Crystal & Symmetry & Case & Method & Result & experiment \\
\hline
chalcopyrite CuGaSe2 & I-42d & under -1.6% of biaxial strain in the (001) plane & PBEsol & lattice constant a 5.486 angstrom; lattice constant c 11.36 angstrom & unstrained CuGaSe2 (chalcopyrite, I-42d): a = 5.612 Å \\
gold gallium telluride AuGaTe2 & Cm & - & PBEsol & lattice constant a 7.703 angstrom; b 4.455 angstrom; lattice constant c 7.483 angstrom; crystallographic density D_x 7.186 g cm⁻³; mean nearest-neighbour (NN) spacing 2.651 angstrom; Ga–neighbour distance averaged over the 4 closest atoms 2.725 angstrom & - \\
TiMoN2 & P-6 & W substituting for Mo (site 1 of 3), 1 in 9 & r2SCAN & lattice constant a 5.077 angstrom; lattice constant c 5.667 angstrom; average bond length at the dopant site (6 nearest neighbors) 2.116 angstrom; per-atom volume change ΔV/V_0 0.028 % & - \\
Hf2Pd & I4/mmm & Zr substituting for Hf, 5.56% Zr & r2SCAN & lattice constant a 3.272 angstrom; lattice constant c 10.76 angstrom; average bond length at the dopant site (14 nearest neighbors) 3.142 angstrom; per-atom volume change ΔV/V_0 0.229 % & - \\
NbPS & C2/m & - & PBEsol & lattice constant a 5.792 angstrom; b 11.89 angstrom; lattice constant c 3.398 angstrom; crystallographic density D_x 5.465 g cm⁻³; mean nearest-neighbour (NN) spacing 2.453 angstrom; S–neighbour distance averaged over the 4 closest atoms 2.572 angstrom & NbPS (Immm): density 5.29 g/cm³ (powder) \\
Si4CGe3 & R3m & - & r2SCAN & lattice constant a 3.733 angstrom; lattice constant c 36.78 angstrom & - \\
SrPbZrTiO6 & P4mm & - & PBEsol & lattice constant a 3.988 angstrom; lattice constant c 8.289 angstrom; crystallographic density D_x 6.674 g cm⁻³; mean nearest-neighbour (NN) spacing 2.082 angstrom; Zr–neighbour distance averaged over the 5 closest atoms 2.034 angstrom & - \\
Si5C2Ge3 & Cm & - & PBE & lattice constant a 6.260 angstrom; b 3.616 angstrom; lattice constant c 15.26 angstrom & - \\